Computed values

Formula  Space group  System  Method  Remark  Result
BiVP2Br2  Pm  -  DFT (LDA)  doubtful  density of states within about 0.2 eV of the Fermi level 0.354 states/eV per atom
CoPtNi  P3m1  (11-20) surface, 3.9 Å film  DFT-PBEsol  -  density of states within about 0.2 eV of the Fermi level 1.409 states/eV per atom; spin polarisation near the Fermi level -69.30 %; largest spin moment on one atom 2.004 μB
Bi1 Fe1 Sb1 Te4  R3m  nanosheet, layer number N = 1  rev-vdW-DF2  -  density of states within about 0.2 eV of the Fermi level 0.732 states/eV per atom; spin polarisation near the Fermi level -54.48 %; largest spin moment on one atom 3.088 μB
L12 Fe₃Ge  -  (111) slab, t_film = 4.2 Å  DFT (LDA)  -  density of states within about 0.2 eV of the Fermi level 1.244 states/eV per atom; spin polarisation near the Fermi level -73.39 %; largest spin moment on one atom 2.533 μB